Simulation summary

When Fe2O(AsO4) in P21/c is calculated with r2SCAN+U, the ΔE<sub>f</sub> is -1.6 eV/atom.

We ran DFT-PBE on half-Heusler TiPtSn in F-43m, cubic and found that its ΔE<sub>f</sub> is -0.8 eV/atom.